First-principles data

formula & space group & case & method & remark & result \\
\hline
NO/hydroxylated m-HfO₂(001), bridging OH density 7.6 nm⁻² & - & coverage 0.95 per nm², intact & r²SCAN+rVV10 & - & adsorption-induced deformation energy of the surface 0.06 eV; deformation energy of the adsorbate 0.00 eV; interaction energy (E_int) of the distorted fragments, adsorbate and surface -0.57 eV; nonlocal correlation contribution to the adsorption energy (dispersion) -0.15 eV; ZPE change on adsorption 0.05 eV; top harmonic vibrational wavenumber of the adsorbate 1915 cm^-1 \\
amorphous oxide of In and Zn in the atomic ratio 5:1 & - & O atom (of a hydroxyl; neighbours In at 2.14 Å (which has 5 O), In at 2.22 Å (6 O), In at 2.33 Å (5 O); H at 1.001 Å; 1.0 Å from the defect) at interstitial H (charge +1; as a hydroxyl; nearest metals In at 2.5 Å, In at 2.6 Å, In at 2.7 Å, In at 2.9 Å and In at 3.0 Å) & r²SCAN with half a core hole & such values missed their lab check; a learned potential made the glass & chemical shift of the O K absorption edge onset vs. the same atom with the defect absent 2.11 eV; O K-edge absorption centroid shift relative to the same atom without the defect 1.64 eV \\
chlorinated α-Al2O3(0001), with 5.1 terminal Cl and 5.1 bridging OH per nm² & - & C atom (in C4H13N2Si; bonded to 3 H and N; C-N 1.45 Å; one of 2 alike) of the adsorbed product of the step O-H* + SiH(NMe2)3 → O-SiH(NMe2)2* + HNMe2, coverage 0.73 per nm² & HSE06 ΔSCF on r²SCAN+rVV10 geometries & its lab check passed, but had no case like this; the product may have lower forms & C 1s core ionization energy (relative to the vacuum level of the surface with no adsorbate, calibrated using one experimental peak) 292.11 eV \\
reaction Ru(cod)(CO)3* + O* → Ru(cod)(CO)2* + CO2* on Ru(0001) precovered with 7.5 O per nm² & - & 1.59 nm² cell, cod: 1,5-cyclooctadiene & optB88-vdW//rev-vdW-DF2 & the same calculation in rev-vdW-DF2 missed its lab check on clean surfaces' barriers; a ligand is bound by another atom than usual; the barrier may be too low, as DFT didn't follow the whole path; DFT didn't follow the whole path & E_act vs. separately adsorbed reactants 1.82 eV \\
amorphous SiO2 with 4.1 OH per nm² & - & band of the rock of CH3 bonded to C (mixed with the twist of CH2 bonded to C and Si; wag of CH2 bonded to C and Si; the higher in wavenumber of 2 such; one mode per cell) at the reacting site before the step O-H* + O-Si(nPr)Cl2* → (O)2Si(nPr)Cl* + HCl (earlier: Si(nPr)Cl3 binds at O-H and loses Cl as HCl), 1.5 nm² cell & r²SCAN+rVV10 & such values missed their lab check in r2SCAN+rVV10; one small patch, and a learned potential made the glass & wave number (harmonic) 1229 cm^-1; ω_harm (D in place of H) 999 cm^-1 \\
ordered Hf₀.₅Zr₀.₅O₂ & Pc & C-La pair (C_O–La_Zr), polar orthorhombic phase, Hf and Zr in alternate (001) planes, charge 0, spin 1/2, on the O site with 1 Hf and 2 Zr at a mean 2.11 Å, about C1 symmetry, nucleus: Zr with 7 O at 2.00 to 2.45 Å and 1 C at 2.18 Å, 2.18 Å from the atom with the most spin & HSE06 hybrid DFT & the isotropic part is numerically unsure by about 3 MHz; the isotropic part lacks core polarization & ⁹¹Zr principal hyperfine coupling constant of smallest magnitude -3.40 MHz; ⁹¹Zr principal hyperfine coupling constant of intermediate magnitude -5.42 MHz; largest-magnitude principal value of the ⁹¹Zr hyperfine tensor -17.0 MHz \\
4H-silicon carbide & - & O-Ti pair (O_C–Ti_Si), 4H polytype, charge +1, spin 1/2, on the hexagonal site of C and the quasi-cubic site of Si, about Cs symmetry, nucleus: Ti with 3 C at 2.00 to 2.14 Å and 1 O at 2.13 Å, part of the defect and with the most spin & HSE06 hybrid DFT & - & integrated spin magnetization in the atom's Voronoi volume 0.859 electrons; l = 0 projected spin population in the atom's PAW sphere 0.007 electrons; l = 1 component of the spin population in the atom's PAW sphere 0.005 electrons; integrated d spin density inside the atomic PAW sphere 0.796 electrons \\
Ge dangling bond with two Ge and one Si back-bond near the SiO₂/Si₀.₂₅Ge₀.₇₅(001) interface, the Si₀.₂₅Ge₀.₇₅ relaxed & - & 0.5 Å into the Si0.25Ge0.75 from interface 2, total charge 0, reaction: Ge• + HCl → Ge-Cl + H & RPBE & one path at one site in one model; the released atom ends up bonded, not free; the climb out of an intermediate well exceeds this barrier; more than one step, with one saddle converged; the reactants have a lower arrangement; not checked against measurements & Ea (forward) 0.10 eV \\
BCl₃(ads) on β-Si₃N₄(101̄0), surface termination 4.5 NH₂/nm² + 4.5 NH/nm² & - & coverage 0.76 per nm², intact & rev-vdW-DF2//r²SCAN+rVV10 & not checked against measurements & adsorption energy, negative when adsorption is favourable -1.68 eV \\
bare Mo(110) & - & band of the umbrella of CH3 bonded to three Mo (mixed with the antisymmetric deformation of CH3 bonded to three Mo; one mode per cell) at the reacting site after the step NMe2* → NMe* + CH3* (earlier: NMe2 is adsorbed alone), 1.1 nm² cell & DFT (PBEsol) & not checked against measurements; the product may have lower forms & IR intensity per cell from the dynamic dipole normal to the surface 4.7 km/mol \\
wurtzite gallium(III) nitride & P6₃mc & Fe-Mg pair (Fe_Ga–Mg_Ga), charge 0, Cs symmetry, local vibrational mode: the 3rd highest of 3, in a phonon gap & r2SCAN meta-GGA & its lab check passed, but had no case like this & harmonic wavenumber shift Δν̃ of the ²⁶Mg-labelled defect relative to the ²⁴Mg defect -4.6 cm^-1 \\
β-gallia & C2/m & Li-Sn pair (Li_Ga–Sn_Ga), charge +1, spin 1, on the Ga site with 4 O at a mean 1.84 Å and the Ga site with 6 O at a mean 2.00 Å, about Cs symmetry, nucleus: Li with 4 O at 1.83 to 1.93 Å, part of the defect, 1.93 Å from the atom with the most spin & PBEsol on HSE06 geometries & - & ⁷Li isotropic hyperfine coupling constant -2.52 MHz; lithium-7 axial hyperfine parameter (A∥ − a_iso)/2 -0.80 MHz; quadrupole coupling constant χ(⁷Li) 0.18 MHz; integrated spin magnetization in the atom's Voronoi volume -0.006 electrons \\
Al(CH3)2 adsorbed on Al-terminated RuAl(100) precovered with 1.9 PF3 per nm² & - & 1.07 nm² cell & rev-vdW-DF2 & - & shortest Al–Ru bond length between adsorbate and surface 2.48 angstrom; shortest Al(adsorbate)–Al(surface) bond length 2.59 angstrom; shortest C–Al bond length between adsorbate and surface 2.23 angstrom; longest Al–C bond in the adsorbed species 2.12 angstrom; longest C–H bond in the adsorbed species 1.11 angstrom \\
the gas-phase protolysis Rh(cod)Cp + PH3 → Rh(PH2)(cod) + CpH & - & cod: 1,5-cyclooctadiene & PW6B95-D3(BJ)//ωB97X-D3(BJ) & the same calculation in ωB97M-V missed its lab check on transition metals' reaction enthalpies & ΔH of reaction at 298 K 146.5 kJ mol⁻¹ \\
gaseous SrI2 & - & name: strontium diiodide & G0W0@ωB97X-D3(BJ)//ωB97X-D3(BJ) & not checked against measurements & binding energy of occupied level 2, counted from the highest, with levels of like energy grouped 9.5 eV; binding energy of occupied level 3, counted from the highest, with levels of like energy grouped 10.5 eV; binding energy of occupied level 4, counted from the highest, with levels of like energy grouped 19.8 eV \\
Ir & Fm-3m & randomly placed Ti atoms on Ir sites, 5.8 per 100 lattice sites & DFT (PBEsol) & - & closest Ti···Ti contact 2.83 angstrom; closest Ti···Ir contact 2.60 angstrom; closest Ir···Ir contact 2.64 angstrom \\